hexagonal La2O3 in P-3m1, Ge on La's site next to Ge on La's site, charge -2, on the O site with 4 La at 2.37 to 2.45 Å, atom: Ge with 3 O at 1.83 to 2.10 Å, part of the defect; HSE06 ΔSCF on r2SCAN geometries (remark: such values missed their lab check); Ge 2p BE shift referenced to the germanium-on-lanthanum defect with charge +1 -1.55 eV
C diffusion along the Σ17 (410)[001] symmetric tilt grain boundary in fcc Ag; r²SCAN (remark: this method missed its lab check); substitutional carbon energy relative to the most stable carbon state there 0.63 eV; relative energy of interstitial C, referenced to the most stable C state there 0.00 eV
Ga–N bond cleavage in GaCl₂(H₂O)-NHGa(OH)₂(H₂O) (a cluster model of GaN) by H₃PO₄ in aqueous solution, 3 additional explicit waters, etchant concentration 1 mol/L, via initial coordination of the entering group to the metal; r2SCAN-D4/SMD//B3LYP-D4 (remark: this method missed its lab check; includes the metal's uptake of water; the metal may hold too few waters; forms with a further bridge, which can be much lower, were left out); ΔGRC relative to isolated reactants (T = 25 °C) -16.0 kJ/mol; activation free energy from the separated reactants to the first transition state (Ga–O bond formation) at 25 °C 0.5 kJ/mol; Gibbs free energy of the intermediate (bond intact, new non-water ligand on the metal) relative to the separated reactants at 25 °C -29.2 kJ/mol; Gibbs free energy of TS2 (Ga–N bond cleavage) relative to the separated reactants at 25 °C 30.0 kJ/mol; Gibbs energy ΔG of the post-reactive complex relative to the reactants at infinite separation (25 °C) -61.6 kJ/mol
rutile titanium(IV) oxide, palladium atom occupying a titanium lattice site (PdTi), charge -2, spin 1, about D2h symmetry, nucleus: Ti with 6 O at 1.86 to 2.03 Å, 3.53 Å from the atom with the most spin, mean of 4 alike; HSE (remark: hardly checked against measurements for such a metal; the orbital term is left out, and may be large); ⁴⁷Ti anisotropic hyperfine coupling b (A∥ = a + 2b) 0.25 MHz
clean TiN(100), one impact of a neutral 50 eV Ar atom, perpendicular impact, aimed 1.08 Å laterally from a surface N at the very top and 1.12 Å from a Ti atom 0.2 Å beneath the top, 0 K slab; r2SCAN molecular dynamics (remark: not checked against measurements; one trajectory, not a mean); kinetic energy of the reflected argon atom 7.13 eV; ratio of outgoing to incoming kinetic energy for scattered argon 14.3 %; polar exit angle θf of scattered Ar, measured from the normal 16 degrees; angle between the incident and final velocities of the scattered Ar 164 degrees
cubic boron nitride, carbon-vacancy pair (CB–VB), charge 0, spin 1, about Cs symmetry, nucleus: B with 4 N at 1.51 to 1.58 Å, 1.51 Å from the atom with the most spin; HSE (remark: in a test radical the isotropic part was over 25% off the all-electron value); smallest-magnitude principal value of the ¹¹B hyperfine tensor -6.25 MHz; intermediate-magnitude principal value of the ¹¹B hyperfine tensor -9.35 MHz; boron-11 HFC principal value (largest in magnitude) -10.1 MHz; core contribution to A_iso(¹¹B) 0.93 MHz
a single Ti adatom on Au(111); transition-state theory on PBEsol with r2SCAN+rVV10's prefactor (remark: the same calculation in r2SCAN+rVV10 missed its lab check on barriers; the adatom is metastable, as it's lower once it enters or rearranges the surface; only a scale, as the barrier is under 3 kT); single-path hopping rate in the most favorable direction at 25 °C 2.5e+11 s⁻¹; single-path hopping rate in the most favorable direction at 100 °C 4e+11 s⁻¹; single-path hopping rate in the most favorable direction at 250 °C 7.1e+11 s⁻¹; single-path hopping rate in the most favorable direction at 400 °C 9.7e+11 s⁻¹
titanium in P6₃/mmc, hexagonal, lanthanum diffusion via vacancies, replacing titanium, with a titanium-site vacancy as its partner; r²SCAN (remark: this method missed its lab check on differences between solutes); Q with thermal equilibrium vacancies 2.40 eV; diffusion activation energy at constant vacancy concentration 0.06 eV
Pt2 cluster on Rh(111), most stable cluster geometry obtained, surface reaction not included; GGA-PBEsol (remark: the same calculation in r2SCAN+rVV10 missed its lab check); energy gain per atom on clustering of isolated adatoms (positive if clustering is favourable) 0.23 eV; reaction energy for cluster(N) → cluster(N−1) + isolated adatom, all adsorbed 0.46 eV; formation energy per atom with respect to bulk metal 0.96 eV
aluminium nitride, sulfur-titanium pair (SN–TiAl), charge 0, spin 1, about C3v symmetry, nucleus: Ti with 4 N at 2.04 to 2.42 Å and 1 S at 2.35 Å, part of the defect and with the most spin; PBEsol on HSE06 geometries (remark: not checked against measurements); e²qQ/h of ⁴⁷Ti 3.23 MHz
additional C atom in a-Ru₈₀P₂₀, in one cell, at the highest saddle of the easiest endless path, with nearby atoms Ru 1.90, Ru 1.91, Ru 1.95, Ru 2.37 Å away; r²SCAN (remark: a learned potential made the glass); partial charge on carbon from Bader analysis -0.68 e; partial atomic volume Ω_C (rough estimate) 9.6 Å^3; Δr_max over all host atoms (found for Ru) 0.58 Å
α-aluminum(III) oxide in R3̄c, rhombohedral, carbon-gallium pair (CO–GaAl), Q = 0, S = 1, ~C1; r2SCAN on HSE06 geometries; net spin magnetization summed over all Al sites 0.16 electrons; net spin magnetization summed over all C sites 1.42 electrons; net spin magnetization summed over all Ga sites 0.02 electrons; net spin magnetization summed over all O sites 0.40 electrons
elementary step CH₃CH₂OH* → CH₃CH₂O* + H* on Cl-covered Mo(110) with 8.9 preadsorbed Cl atoms per nm², slab cell with a surface area of 1.12 nm²; rev-vdW-DF2 (remark: this method missed its lab check on clean surfaces' barriers); transition-state energy relative to the adsorbed reactant 0.76 eV; TS energy vs. gas-phase reactant 0.50 eV
OH-terminated 4H-SiC(0001) (one OH per surface Si atom), band of the Si-O stretch of OH bonded to Si (the lower in wavenumber of 2 such; 3 modes per cell) at the reacting site after the step O-H* + Hf(NMe2)4 → O-Hf(NMe2)3* + HNMe2, 1.0 nm² per periodic cell; r2SCAN+rVV10 (remark: an idealized termination; the product may have lower forms); harmonic wave number of the lowest-energy mode in the band 843 cm⁻¹; harmonic wave number of the uppermost mode in the band 871 cm⁻¹
amorphous Ga-Zn oxide (Ga:Zn = 1:2), O atom (bonded to 4 Zn; 3.33 Å from the defect) at an O vacancy (charge 0; the missing O was bonded to 1 Ga and 3 Zn; nearest metals Ga at 1.4 Å, Zn at 1.6 Å, Zn at 2.2 Å, Zn at 2.3 Å and Zn at 3.2 Å); LAK on r2SCAN geometries (remark: such values missed their lab check; a learned potential made the glass; the sign means little, as η is near 1); C_Q (e²qQ/h) of ¹⁷O -1.77 MHz
gaseous TaMeCl, name: chloro(methyl)tantalum; binary-encounter-Bethe (BEB) theory on G0W0 levels//ωB97X-D3(BJ) (remark: not checked against measurements; a ground state's spin is unsure); total electron-impact ionization cross section at the peak 13.3 Å²; position of the maximum in the electron ionisation cross-section 63 eV
monoclinic HfO2 in P21/c, Al on Hf's site next to interstitial Cu, charge -1, spin 1/2, about C1 symmetry, nucleus: O with 4 Hf at 2.08 to 2.29 Å, 2.47 Å from the atom with the most spin; HSE (remark: this charge is never the stable one); a_iso(¹⁷O) -38.8 MHz; anisotropic part b of the ¹⁷O hyperfine interaction (A∥ = a_iso + 2b) -8.65 MHz; eQV_zz/h at the ¹⁷O nucleus -0.84 MHz; quadrupole asymmetry parameter 0.83; Voronoi spin population of the atom 0.069 electrons; net s-electron spin within the atom's projector augmented-wave sphere 0.004 electrons
IGZO in R3m, rhombohedral, oxygen monovacancy (V_O), ordered cell, site: O (nearest neighbors 3 Ga, 1 Zn), charge state: +2, defect conc.: 1e20 cm^-3, carrier scattering excluded; PBEsol (partly with r2SCAN force constants) + T-matrix and Boltzmann transport (remark: the same calculation in r2SCAN missed its lab check on dopants that give free carriers; the defect's scattering is probably a little low; the change in the bonds probably reaches beyond the atoms calculated; the real, disordered material conducts heat much less well; a lower structure may have been missed; this charge state may not be the stable one); phonon thermal conductivity parallel to the c-axis at T = 300 K 14.8 W/m-K
interstitial Cl near the interface of HfO2/SiO2 on Si(001) (model 2), 1.7 Å into the amorphous SiO2 from interface 4, the lower (001) face of Si against SiO2, bonded to 1 Si at charge +1, bonded to 1 Hf + 1 Si at charge -1; HSE (remark: one site in one model; its rebonding leaves an atom further out short of a bond); net spin moment, q = 0 1 Bohr magnetons; shortest interatomic distance from the Cl atom to a bonded neighbour, Si, charge state 0 2.053 Å; IAO charge of the Cl atom, charge state 0 -0.29 e; maximum Hirshfeld spin moment on a single atom (Si), charge state 0 0.51 Bohr magnetons
a Si dangling bond (backed by one Ge, one O and one Si) near the interface of HfO2/SiO2 on Si0.75Ge0.25(001) strained to Si, 0.6 Å into the Si0.75Ge0.25 from interface 1, the upper (001) face of Si0.75Ge0.25 against SiO2, total charge 0, reaction: Si-H + H2S → Si-SH + H2; HISS (remark: one path at one site in one model; the molecule starts bonded to another atom; an end point may not be fully relaxed; the reactants have a lower arrangement; the products have a lower arrangement; not checked against measurements); reaction energy ΔEr (EFS − EIS) 1.23 eV
hydroxylated wurtzite ZnO(0001), with 5.6 bridging OH per nm², O atom (in CHO; bonded to C, and to Zn of the surface) of reacted HCOOH (split into OH (on Zn) and CHO (on O and Zn)), coverage 0.92 per nm²; HSE06 ΔSCF on r2SCAN+rVV10 geometries (remark: the slab has an unscreened polarization field; the slab's own field lowers the top's lines by roughly 0.2 eV against the substrate's; other products may be lower); binding energy Eb of the oxygen 1s level with respect to the vacuum level of the surface without adsorbates (calibrated to one measured line) 535.48 eV; ΔBE(O 1s) vs. the substrate peak 2.37 eV
amorphous In-Ga-Zn oxide (In:Ga:Zn = 1:4:1), O atom (bonded to 1 In and 2 Ga; 2.98 Å from the defect) at interstitial H (charge -1; as a hydroxyl; nearest metals Zn at 2.3 Å, Ga at 2.3 Å, In at 2.5 Å, Ga at 2.8 Å and Ga at 3.0 Å); r²SCAN (remark: such values missed their lab check; a learned potential made the glass; metals trap two of the electrons, and in HSE06 such forms are almost never as stable as charge +1); C_Q (e²qQ/h) of ¹⁷O 4.91 MHz; η (EFG) 0.43
In-Ga-Zn oxide (amorphous, 1:3:6 metal atomic ratio), Zn atom (with a share of the trapped electrons; neighbours O at 1.98 and 2.07 Å; H at 1.69 Å; nearest metal Ga at 2.58 Å; 1.67 Å from the defect) at an O vacancy with one H 2.9 Å away (charge -1; as H on metal; the missing O was bonded to 1 Ga and 3 Zn; the metals nearest to the vacant site are Zn at 1.7 Å, Ga at 1.7 Å, Zn at 1.7 Å, Zn at 2.6 Å and Zn at 2.9 Å); r2SCAN ΔSCF (remark: not checked against measurements; a learned potential made the glass; metals trap two of the electrons, and in HSE06 such forms are almost never as stable as charge +1; without the cell's charged background, about 0.2 eV higher per unit of positive charge); zinc 2p core-level binding energy minus its mean value in the film without defects 0.19 eV
SiGe (F-43m) at a substitutional Se doping level of 7.3×10²⁰ cm⁻³ (Si-site dopant fraction x = 3.12%), alloy with chemical order, periodic uncharged dopants, r2SCAN-optimized lattice of the undoped material, site-symmetry group -43m, spin-orbit effects ignored; HSE06 on r2SCAN geometries (remark: not checked against measurements; its carriers are neither clearly free nor bound); L-valley offset from the conduction band edge in the undoped material 0.427 eV
polar orthorhombic (Pca21) Hf0.5Zr0.5O2 with Al on 6.25% of the cation sites and Ta on 6.25% of the cation sites, clamped to the polar phase's (001) plane at -2% biaxial strain, in its own lowest orientation, one quasi-random Hf14Zr14Al2Ta2O64 cell; r2SCAN+rVV10; average effective coordination number of Ta 6.5; mean interatomic distance from Ta to its bonded neighbors 2.035 Å; average effective coordination number of O 3.3; mean interatomic distance from O to its bonded neighbors 2.111 Å
I atom transfer from adsorbed MoOI to the Si-terminated Mo₅Si₃(110) surface, leaving MoO*; harmonic transition-state theory on RPBE//rev-vdW-DF2; log₁₀ of the forward rate constant kf (s⁻¹) at 200 °C 0.5; log₁₀ of the forward rate constant kf (s⁻¹) at 300 °C 2.7; log₁₀ of the forward rate constant kf (s⁻¹) at 400 °C 4.3; log₁₀(k_−1/s⁻¹), reverse step, per site with θ = 1 for each reacting adsorbate, T = 300 °C 1.7
titanium diboride in P6/mmm, hexagonal, tin diffusion via vacancies, replacing titanium, with a titanium-site vacancy as its partner; r²SCAN; QTAIM (Bader) net atomic charge of Sn at the saddle point 1.01 e; local magnetic moment on Sn in the transition state 0 Bohr magnetons; V_rel (saddle point) 11.2 Å^3; shortest Sn–B separation in the transition-state geometry 2.35 Å; shortest Sn–Ti separation in the transition-state geometry 2.58 Å
In-Ga-Zn oxide (amorphous, 4:1:1 metal atomic ratio), Zn atom (bonded to 4 O; 2.54 Å from the defect) at interstitial H (charge -1; as a hydroxyl; nearest metals In at 2.5 Å, In at 2.5 Å, Zn at 2.5 Å, In at 2.8 Å and In at 3.0 Å); r²SCAN (remark: such values missed their lab check; a learned potential made the glass; metals trap two of the electrons, and in HSE06 such forms are almost never as stable as charge +1; includes a lasting rearrangement of the glass); ⁶⁷Zn quadrupole coupling constant (C_Q) -21.8 MHz; η (EFG) 0.48
regular In atom (as a self-trapping site) near the interface of amorphous HfO2 on amorphous In3GaZn2O8, 3.1 Å deep in the a-In₃GaZn₂O₈ layer measured from interface 1, bonded to 5 O; HISS (remark: one site in one model; shallow levels aren't counted); stable charge q between the valence and conduction band edges of a-In₃GaZn₂O₈ 0.00 e
the aqueous conversion of [Ce(H2PO4)2(H2O)6]⁺ (square antiprismatic, doublet, ligand bound by 2 phosphoryl O, protonated at phosphoryl O ×4) to [Ce(H2PO4)2(H2O)5]⁺ (capped trigonal prismatic, doublet, ligand bound by 2 phosphoryl O, protonated at phosphoryl O ×4), balanced by liquid water; ligand, in any protonation state: phosphate; r2SCAN-D4/SMD//B3LYP-D4 with no outer waters (remark: not checked against measurements; Ce's f orbital was held fixed, which can move it by several kJ/mol); Gibbs energy change under standard-state conditions at 25 °C 10.6 kJ/mol
amorphous In-Ga-O with In:Ga = 2:1, O atom (bonded to 3 In and 1 Ga; 3.56 Å from the defect) at an O vacancy (charge 0; the missing O was bonded to 4 In; nearest metals In at 1.8 Å, In at 2.1 Å, In at 2.3 Å, In at 2.7 Å and Ga at 3.7 Å); HSE06 on r2SCAN geometries (remark: such values missed their lab check; a learned potential made the glass); C_Q (e²qQ/h) of ¹⁷O -2.70 MHz
overall reaction Mo(PF₃)₆(g) + 4 SiHCl₃(g) = MoSi₂(s) + 2 SiCl₄(g) + 6 PF₃(g) + 4 HCl(g); ωB97M-V with measured sublimation enthalpies and rev-vdW-DF2's formation energy of the solid (remark: this method missed its lab check); ΔrH(298 K) 3.86 eV